thermal ALD of NiAl on Al-terminated NiAl(100) from Ni(CO)4, then Al(CH3)2Cl, then H2, doses: 10 Pa for 2 s then 100 Pa for 10 s then 100 Pa for 10 s, with 5 s purges; a mean-field microkinetic model on rev-vdW-DF2 (worse than guessing on published processes) (remark: this model missed its lab check; growth from the precursor alone may be false; the model has no sink for the precursor's carbon, so any that stays limits growth; saturation is unsure, as dense layers rebuild the surface; unlimited, CVD-like growth from an endless supply of gas, off the film's composition, with solid C favoured); net growth per cycle (GPC) of Al at 300 °C: 10 atoms/nm²; net growth per cycle (GPC) of Ni at 300 °C: 220 atoms/nm²